DFT results

HSE run on In on Si's site with added H near the interface of HfO2/SiO2 on Si0.75Ge0.25(001) strained to Si, interface 1 (upper (001) face of Si0.75Ge0.25 under SiO2), 3.0 Å into Si0.75Ge0.25 (remark: one site in one model; not checked against measurements) finished: binding energy (positive if bound) relative to interstitial H 6.6 Å into the Si0.75Ge0.25 (Fermi level at the VBM of Si0.75Ge0.25) = 0.99 eV, binding energy (positive if bound) relative to interstitial H 6.6 Å into the Si0.75Ge0.25 (Fermi level at mid-gap of Si0.75Ge0.25) = 1.12 eV, binding energy (positive if bound) relative to interstitial H 6.6 Å into the Si0.75Ge0.25 (Fermi level at the CBM of Si0.75Ge0.25) = 0.29 eV